Calculated properties

[r2SCAN+rVV10] amorphous Ge30S49Te21 (remark: a learned potential made the glass; this method failed its lab check; its conductivities tend to be low): kAF (T = 600 K) = 0.167 W/(m K)
[r2SCAN+rVV10] non-crystalline Ge₆Se₉₄ (remark: a learned potential made the glass; this method failed its lab check; its conductivities tend to be low): kAF (T = 100 K) = 0.117 W/(m K), kAF (T = 150 K) = 0.123 W/(m K), kAF (T = 200 K) = 0.125 W/(m K), kAF (T = 250 K) = 0.126 W/(m K), kAF (T = 400 K) = 0.127 W/(m K), kAF (T = 500 K) = 0.127 W/(m K)
[r2SCAN+rVV10] non-crystalline 39.7La₂O₃-19Nb₂O₅-33.3ZrO₂-7.9HfO₂ (mol%) (remark: a learned potential made the glass; this method failed its lab check; its conductivities tend to be low): kAF (T = 100 K) = 0.408 W/(m K), kAF (T = 150 K) = 0.548 W/(m K), kAF (T = 200 K) = 0.648 W/(m K), kAF (T = 250 K) = 0.718 W/(m K), kAF (T = 400 K) = 0.827 W/(m K), kAF (T = 500 K) = 0.860 W/(m K)
[r2SCAN+rVV10] amorphous Al65Zr24Si11 oxide (remark: a learned potential made the glass; this method failed its lab check; its conductivities tend to be low): kAF (T = 100 K) = 0.476 W/(m K), kAF (T = 150 K) = 0.717 W/(m K), kAF (T = 200 K) = 0.899 W/(m K), kAF (T = 250 K) = 1.03 W/(m K), kAF (T = 400 K) = 1.26 W/(m K), kAF (T = 500 K) = 1.33 W/(m K)
[r2SCAN+rVV10] amorphous Hf52Al31Si17 oxide (remark: a learned potential made the glass; this method failed its lab check; its conductivities tend to be low): kAF (T = 100 K) = 0.361 W/(m K), kAF (T = 150 K) = 0.517 W/(m K), kAF (T = 200 K) = 0.638 W/(m K), kAF (T = 250 K) = 0.728 W/(m K), kAF (T = 400 K) = 0.880 W/(m K), kAF (T = 500 K) = 0.930 W/(m K)
[r2SCAN+rVV10] non-crystalline Si₆₂C₃₈ (mass density 2.430 g cm⁻³) (remark: a learned potential made the glass; this method failed its lab check; its conductivities tend to be low): kAF (T = 600 K) = 1.01 W/(m K)
[r2SCAN+rVV10] non-crystalline 52HfO₂-32SiO₂-16SrO (mol%) (remark: a learned potential made the glass; this method failed its lab check; its conductivities tend to be low): kAF (T = 100 K) = 0.317 W/(m K), kAF (T = 150 K) = 0.414 W/(m K), kAF (T = 200 K) = 0.485 W/(m K), kAF (T = 250 K) = 0.537 W/(m K), kAF (T = 400 K) = 0.626 W/(m K), kAF (T = 500 K) = 0.656 W/(m K)
[r2SCAN+rVV10] non-crystalline Hf₀.₅₈Y₀.₃₃Si₀.₀₉O₁.₂₈₉N₀.₃₆₄ (remark: a learned potential made the glass; this method failed its lab check; its conductivities tend to be low): kAF (T = 600 K) = 0.929 W/(m K)
[r2SCAN+rVV10] amorphous Hf74Al18La8 oxide (remark: a learned potential made the glass; this method failed its lab check; its conductivities tend to be low): kAF (T = 100 K) = 0.392 W/(m K), kAF (T = 150 K) = 0.547 W/(m K), kAF (T = 200 K) = 0.667 W/(m K), kAF (T = 250 K) = 0.756 W/(m K), kAF (T = 400 K) = 0.902 W/(m K), kAF (T = 500 K) = 0.948 W/(m K)
[r2SCAN+rVV10] non-crystalline Sb₂₇Ge₂₁As₁₄S₃₈ (remark: a learned potential made the glass; this method failed its lab check; its conductivities tend to be low): kAF (T = 100 K) = 0.153 W/(m K), kAF (T = 150 K) = 0.166 W/(m K), kAF (T = 200 K) = 0.171 W/(m K), kAF (T = 250 K) = 0.174 W/(m K), kAF (T = 400 K) = 0.177 W/(m K), kAF (T = 500 K) = 0.178 W/(m K)
[r2SCAN+rVV10] non-crystalline 40.9Ga₂O₃-40.9In₂O₃-18.2ZnO (mol%) (remark: a learned potential made the glass; this method failed its lab check; its conductivities tend to be low): kAF (T = 100 K) = 0.465 W/(m K), kAF (T = 150 K) = 0.613 W/(m K), kAF (T = 200 K) = 0.713 W/(m K), kAF (T = 250 K) = 0.781 W/(m K), kAF (T = 400 K) = 0.885 W/(m K), kAF (T = 500 K) = 0.916 W/(m K)
[r2SCAN+rVV10] non-crystalline 78.8SiO₂-7.9Al₂O₃-7.9Y₂O₃-5.5B₂O₃ (mol%) (remark: a learned potential made the glass; this method failed its lab check; its conductivities tend to be low): kAF (T = 600 K) = 0.979 W/(m K)